When a nanosheet of Re$_2$ZnO$_8$ (P-3m1) (2-layer slab) is calculated with HSE06+D3(BJ), the computed bandgap is 5.4 eV.

We ran HSEsol on the (11-20) surface of CoAuIn (P3m1) (8.9 Å film) and found that its computed bandgap is 0.0 eV.

We ran TASK on a (10-10) slab of Po (R-3m) (5.5 Å thick film) and found that its computed bandgap is 0.0 eV. As measured, bulk Po (β, simple rhombohedral, R-3m) has a band gap of 0 eV (metallic, no gap).

We ran SCAN on Sn$_3$Ca$_{12}$SiO$_4$ (Im-3m) (remark: doubtful: it includes the strain energy of another functional's geometry) and found that its alloy formation enthalpy from the Pm-3m parent compounds Ca$_3$SnO and Ca$_3$SiO is 2.685 meV atom⁻¹.

When a neutral vacancy on the Pt sublattice (VPt) (next to 10 Pt and 2 Sb) in Pt$_8$Sb (I4/mmm) (27-atom cell, Sb-rich growth conditions) is calculated with r2SCAN meta-GGA, the defect formation enthalpy ΔH$_f$ is 0.0 eV.

We ran DFT (PBEsol) on H substituting for O in akimotoite (MgSiO3) (R-3) (1 in 42) (remark: doubtful: the cell isn't fully relaxed) and found that its energy of substitution is 7.3 eV.

When a (110) slab of ZrCs$_2$Cl$_6$ (Fm-3m) (14.6 Å thick film) is calculated with r2SCAN meta-GGA, the surface energy γ is 0.1 J m⁻².

When a (010) slab of VNbO$_5$ (P2$_1$/m) (5.5 Å thick film) is calculated with HSE06 hybrid DFT, the electron affinity (EA) is 4.4 eV.

When Sn on the Sb site (SnSb) (site 2 of 5) in Ga$_4$In$_4$As$_3$Sb$_5$ (Pmm2) (substitution level 1/10) is calculated with GAM (remark: doubtful), the net spin magnetization integrated over the cell is 0.170 Bohr magnetons and the largest single-site spin moment (m$_{max}$) is 0.021 Bohr magnetons.

We ran DFT-LDA on Ag on the Mg site (AgMg) in SnSc$_2$MgO$_6$ (R3) (substitution level 1/4) and found that its net spin magnetization integrated over the cell is 0.999 Bohr magnetons and its largest single-site spin moment (m$_{max}$) is 0.409 Bohr magnetons.

We ran DFT (PBEsol) on V$_3$Zr$_4$N$_7$ (R3m) and found that its electronic DOS in a window of about ±0.4 eV centered on the Fermi energy is 0.598 states/eV per atom.

We ran OFR2 on La$_2$Ca$_4$As$_3$O$_2$ (I4/mmm) (remark: doubtful: it includes the strain energy of another functional's geometry) and found that its formation enthalpy is -2.0 eV/atom.